Computed values

| Compound | Space group | experimental value | Functional | Result |
|---|---|---|---|---|
| Li2CuO2 | Immm, No. 71 | density = 3.68 g/cm³ (single crystal, X-ray diffraction) | r²SCAN+U | calculated density 3.74 g/cc; energy relative to competing phases -48 meV/atom |
| Bi2Se3 | Cmcm, No. 63 | Bi2Se3 (R-3m): density = 7.66 g/cm³, cohesive energy = 2.62 eV per atom (heats of formation) | r²SCAN+rVV10 | calculated density 7.48 g/cc; energy relative to competing phases 33 meV/atom; atomisation energy per atom 3.05 eV atom⁻¹ |